crystal; space group; theory; bulk modulus [GPa]
Cs2Sn2O3; R-3m; DFT-PBEsol; 25
Au₂Cu₈Ge; C2/m, no. 12; MACE-MPA-0 (machine-learned potential); 114
Al₂AsP; R3̄m, no. 166; GFN1-xTB (tight binding); 88
Na6CdGe2; C2/m; PET-OMat-S (machine-learned potential); 17
FeHf₂PtSb₂; I4̄2d, no. 122; hybrid DFT (HSE06); 158
AuBiPdSn; P3m1, no. 156; DFT-PBEsol; 98
Au₂CNRh₂Sr₄; I4/mmm, no. 139; PET-OMat-S (machine-learned potential); 64
Al₂STe; P4/mmm, no. 123; vdW-DF-cx; 63
MoNi₅Pt₆; Immm, no. 71; DFT-PBEsol; 260
Bi₃NiPt; P2₁/m, no. 11; DFT-PBEsol; 78
CN₂Si₃W₆; P2, no. 3; DFT-PBEsol; 273
InGa5P2As4; Pm; GFN1-xTB (tight binding); 63